First-principles data

underdense amorphous InGaZnO4 of density 5.24 g/cm³, Ga atom (neighbours O at 1.84, 1.85, 1.90 and 1.91 Å; nearest metal Zn at 3.07 Å; 2.88 Å from the defect) at interstitial H (charge +1; as a hydroxyl; nearest metals In at 2.4 Å, In at 2.6 Å, Ga at 2.9 Å, Ga at 3.0 Å and Zn at 3.2 Å)
functional: DFT-r2SCAN
remark: such values missed their lab check; a learned potential made the glass
nuclear quadrupole coupling constant C_Q of ⁷¹Ga: 28.4 MHz
electric-field-gradient (EFG) asymmetry η: 0.26